DFT results

Within DFT-PBEsol, the band of the bend of CH bonded to two C and Ru (mixed with the skeletal bend at CH bonded to two C and Ru; the 6th highest in wavenumber of 6 such; 5 modes per cell) at the reacting site after the step Si-H* + RuCp2 → Si-Ru(C5H5)* + CpH on Si(100)-(2×1), with one H on each dimer atom (1.2 nm² cell) (remark: the product may have lower forms) is found to have an intensity-weighted average harmonic wavenumber of 797 1/cm.
Within DFT-r2SCAN, a defect pair of a H interstitial and B on the Si site in α-quartz SiO$_{2}$ (charge 0, C1 symmetry, local vibrational mode: the 3rd highest of 7) (remark: its lab check passed, but had no case like this) is found to have a vibrational frequency in the harmonic approximation of 1326 1/cm and a harmonic vibrational frequency with the defect's ¹¹B replaced by ¹⁰B of 1360 1/cm.